Simulation summary

| Compound | System | Method | Remark | Result |
|---|---|---|---|---|
| clean Co(0001) | tricarbonyl(trimethylenemethane)ruthenium adsorbed on a full inhibitor layer of butanal (bound by butanal → C4H7O* + ½ H2; 6.1 per nm²), 1.47 nm² supercell | rev-vdW-DF2//r2SCAN+rVV10 | not checked against measurements | molecular adsorption energy, E(surface + molecule) − E(surface) − E(molecule) -0.32 eV |
| clean W(110) | reaction SiH(NMe2)3 → SiH(NMe2)2* + NMe2* (SiH(NMe2)3 = tris(dimethylamino)silane) at a full inhibitor layer of butanethiol (bound by BuSH → C4H9S* + ½ H2; 6.1 per nm²), less one molecule per cell,, 1.48 nm² supercell | rev-vdW-DF2//r2SCAN+rVV10 | not checked against measurements; from a constrained structure, not a true saddle; the inhibitors move aside, over an unknown barrier; the reference layer relaxed to a lower form | apparent barrier (transition state vs. separated reactants) 4.27 eV; activation energy from the adsorbed state 4.76 eV; ETS(inhibited) − ETS(uninhibited), each at its best site 6.00 eV |
| OH-terminated amorphous Al2O3 (7.2 OH nm⁻²) | GaCl3 adsorbed on a full inhibitor layer of (dimethylamino)trimethylsilane (bound by SiMe3(NMe2) + H* → SiC3H9* + C2H7N; 2.7 per nm²), less one molecule per cell,, 1.11 nm² supercell | transition-state theory on rev-vdW-DF2//r2SCAN+rVV10 | not checked against measurements; one patch of a glass that a learned potential made; the slab has a lower form; with estimated vibrations | base-10 logarithm of the rate constant for desorption of the intact molecule in s⁻¹ at 150 °C -4.1; base-10 logarithm of the rate constant for desorption of the intact molecule in s⁻¹ at 250 °C 0.2; base-10 logarithm of the rate constant for desorption of the intact molecule in s⁻¹ at 350 °C 3.1 |
| amorphous WO3 with 4.1 × 10¹⁴ OH/cm² (model of W native oxide) | reaction [C2H5O]* + MoCl5 → Cl* + [C2H5O]MoCl4 at a full inhibitor layer of ethanol (bound by EtOH + OH* → C2H5O* + H2O; 3.4 per nm²), less one molecule per cell,, 1.46 nm² supercell | rev-vdW-DF2//r2SCAN+rVV10 | not checked against measurements; one patch of a glass that a learned potential made | ΔE, separated reactants → adsorbed products -0.58 eV; ΔE_rxn (separated reactants → separated products) 0.08 eV |
| methyl-terminated amorphous SiO2 with residual OH (2.8 Si-CH3 and 1.4 OH per nm²), a model of SiOCH | reaction O-H* + Cu(dmap)2 → O-Cu(dmap)* + Hdmap (Cu(dmap)2 = bis(1-dimethylamino-2-propoxo)copper), 1.45 nm² supercell | rev-vdW-DF2//r2SCAN+rVV10 | r2SCAN+rVV10 missed its lab check on barriers; one patch of a glass that a learned potential made; the slab may have a lower form | activation energy from the adsorbed state 0.45 eV; apparent barrier (transition state vs. separated reactants) -0.85 eV |
| Si0.5Ge0.5(100) surface in which each Si–Ge dimer has OH on Si and H on Ge, with the OH alternating between the two sides of the row | reaction MoF6 → MoF6* (in which the surface's Si-Ge bond parts), surface cell area 1.22 nm², p = 10 Pa | transition-state theory on HSE06-D3(BJ)//r2SCAN+rVV10 | r2SCAN+rVV10 missed its lab check on sticking probabilities; a spin crossing wasn't calculated; an electron probably moves on adsorption; its electronic state is in doubt; one random arrangement of the alloy; other bonds change too; the path was followed in a higher electronic state; with estimated vibrations | log10(r_net / s⁻¹) per site at 150 °C, competing reactions neglected 4.2; log10(r_net / s⁻¹) per site at 250 °C, competing reactions neglected 4.2; log10(r_net / s⁻¹) per site at 350 °C, competing reactions neglected 4.1; log10(r_net / s⁻¹) per site at 450 °C, competing reactions neglected 4.1 |
| OH-terminated 4H-SiC(0001) (one OH per surface Si atom) | bis(cyclopentadienyl)ruthenium adsorbed, 0.98 nm² supercell | r2SCAN+rVV10 | on the hexagonally stacked one of this polytype's two terraces | adsorption-induced dipole moment per cell, positive if its positive end points away from the surface 0.02 e Å; zero-point energy correction to the adsorption energy 0.03 eV; adsorption entropy ΔS_ads at 250 °C and 1 bar, harmonic approximation -159 J/(mol K) |
| NH2- and H-passivated Si(100)-(2×1) with one of each on every dimer and the NH2 groups lined up on a single side of the row | reaction N-H* + MoOCl4 → N-MoOCl3* + HCl, surface cell area 1.18 nm², p = 10 Pa | transition-state theory on r2SCAN+rVV10 | this method missed its lab check on sticking probabilities; an electron probably moves on adsorption; the path was followed in a higher electronic state | Arrhenius Ea of the reaction from the adsorbed state at 250 °C 0.66 eV; log10 of the prefactor of the reaction from the adsorbed state in s⁻¹ at 250 °C 11.4; base-10 logarithm of the unimolecular rate constant from the adsorbed state in s⁻¹ at 250 °C 5.0 |
| OH-terminated amorphous HfO2 (6.7 OH nm⁻²) | tetrakis(dimethylamido)hafnium adsorbed on a full inhibitor layer of butyltrihydroxysilane (bound by Si(nBu)(OH)3 + OH* → SiC4H11O3* + H2O; 4.2 per nm²), surface cell area 1.19 nm², p = 10 Pa | transition-state theory on ωB97M-V//r2SCAN+rVV10 | not checked against measurements; one patch of a glass that a learned potential made; the reference layer relaxed to a lower form; with estimated vibrations | log10 of the equilibrium site occupancy (fraction of sites) by the intact molecule at 250 °C, neglecting reactions -8.1 |
| clean Ir(111) | reaction [C4H9S]* + HfCl4 → Cl* + [C4H9S]HfCl3 at a full inhibitor layer of butanethiol (bound by BuSH → C4H9S* + ½ H2; 5.7 per nm²), 1.59 nm² supercell | rev-vdW-DF2//r2SCAN+rVV10 | not checked against measurements; the top may be a constrained point on the way into the layer | apparent barrier (transition state vs. separated reactants) 2.80 eV |
| wz-CoO(0001) with 5.7 bridging OH nm⁻², as a model of the native oxide on cobalt | reaction O-H* + Ru(tmm)(CO)3 → O-Ru(CO)3(tmm·H)* (Ru(tmm)(CO)3 = tricarbonyl(trimethylenemethane)ruthenium) at a full inhibitor layer of butylphosphonic acid (bound by BuPO3H2 → PC4H10O3* + H*; 2.8 per nm²), surface cell area 1.40 nm², p = 10 Pa | transition-state theory on optB88-vdW//r2SCAN+rVV10 | not checked against measurements; a higher saddle may lie on the way; a product has no bond to the surface, and might desorb; a surface atom is drawn up, over an unknown barrier; an unconfirmed saddle; other bonds change too; the product can fall back, so it assumes a further step that takes 1 s; the true top may be higher; this method nearly closes the oxide's gap; with estimated vibrations | log10(r_net / s⁻¹) per site at 150 °C, competing reactions neglected -4.3; log10(r_net / s⁻¹) per site at 250 °C, competing reactions neglected -6.2; log10(r_net / s⁻¹) per site at 350 °C, competing reactions neglected -7.4 |
| bare TiN(100) | reaction [C3H4F3S]* + Ru(EtCp)2 → EtCp* + [C3H4F3S]Ru(EtCp) (Ru(EtCp)2 = bis(ethylcyclopentadienyl)ruthenium) at a full inhibitor layer of CF3C2H4SH (bound by CF3C2H4SH → C3H4SF3* + ½ H2; 5.6 per nm²), less one molecule per cell,, 1.78 nm² cell, gas at 10 Pa | transition-state theory on r2SCAN+rVV10 | not checked against measurements; from a constrained structure, not a true saddle; with estimated vibrations | Arrhenius Ea of the reaction from the adsorbed state at 250 °C 5.88 eV; log10 of the prefactor of the reaction from the adsorbed state in s⁻¹ at 250 °C 13.5; base-10 logarithm of the unimolecular rate constant from the adsorbed state in s⁻¹ at 250 °C -43.1; decadic logarithm of the reaction probability per incident molecule at 250 °C -55.6 |